{"formula": "A15 PtTi3", "case": "neutral Pt_{Ti} center, supercell of 32 atoms", "xc": "PBE", "density of states within about 0.4 eV of the Fermi energy [states/eV per atom]": 1.093}